Computed values

At the DFT (PBEsol) level, a (110) slab of MoB (molybdenum monoboride) (I4₁/amd) (film thickness 5.5 Å) shows a surface energy of 3.17 J/m^2. At the DFT (PBEsol) level, a (112̄0) slab of CdMgSe₂ (R3m) (film thickness 8.6 Å) (remark: doubtful: it includes the strain energy of another functional's geometry) shows a surface energy of 0.41 J/m^2. At the vdW-DF-C09 level, the (100) surface of Ti2Cu (I4/mmm) (5.8 Å film) (remark: doubtful: it includes the strain energy of another functional's geometry) shows a surface energy of 2.65 J/m^2. According to DFT (PBEsol), a (001) slab of AlBMo MAB phase (Cmcm) (film thickness 4.6 Å) has a surface energy of 3.00 J/m^2.